DFT results

With r2SCAN, we obtain for CoCr3Te6 (P-31c, #163) a maximum local magnetic moment of 3.28 Bohr magnetons, a μ_0M_s of 0.44 T, an abs((N_↑ − N_↓)/(N_↑ + N_↓)) at EF of 82 % and a lowest energy among non-FM spin configurations, referenced to FM of 65 meV per magnetic atom. Calculations on Y5B2 (Pmm2, #25) with r2SCAN yield a ρ of 4.40 g/cc, an energy relative to the most stable decomposition products of 49 meV per atom, a cohesive energy of 4.93 eV per atom and a DOS at the Fermi level of 0.67 per eV per atom. With HSE06, we obtain for La2NI3 (Cmme, #67) a calculated direct band gap of 2.52 eV. Calculations on MgOs2O6 (R3, #146) with HSE06 yield a calculated Eg of 1.71 eV. Calculations on W7Ge3 (P4/nmm) with r2SCAN yield a formation enthalpy of 0.08 eV per atom. With AFQMC on cohesion (with the RPA's size correction), we obtain for AgGaTeI2 (Cm, #8) an AFQMC atomization energy per atom of 2.65 eV per atom and a ratio of the correlation contribution to the total cohesive energy of 49 %. Calculations on ZrSbF7 (Cmme) with r²SCAN+rVV10 yield an elastic shear modulus of 20 GPa and an E of 54 GPa. With r²SCAN+rVV10, we obtain for vanadium(V) oxide (V2O5) (Cmcm, #63) an elastic shear modulus of 50 GPa and an E of 128 GPa.